{"formula": "an extra Ti atom in hydrogenated amorphous silicon carbonitride (SiCN:H) with 21% H", "case": "charge 0, mean over cells' lowest sites", "xc": "r2SCAN", "remark": "this method missed its lab check; the glass is a bond-switching model; the guest binds to a flaw of the glass in some cells", "shortest interatomic distance from Ti [Å]": 1.82}